Calculated properties

At the HSE06 with spin-orbit coupling where it matters, averaged at 300 K, over all directions level, SrCaYRuO6 (space group Pc) (remark: without spin-orbit coupling) shows an average hole effective mass (HSE06) of 3.63 m0. According to G0W0@r2SCAN (with r2SCAN's spin-orbit coupling added), chalcopyrite MgSiAs2 has a calculated minimum direct band gap (G0W0+SOC) of 2.05 eV and a calculated G0W0+SOC direct–fundamental gap difference of 0.00 eV. At the DFT-r2SCAN level, Y2RhSi2 (space group C2/m) shows a maximum on-site magnetic moment of 0.17 μB, a spontaneous magnetization of 0.07 T and an abs(P(EF)) of 29 %. At the G0W0 with spin-orbit coupling level, BaMg2S3 (space group Immm) shows a calculated band gap of 3.75 eV.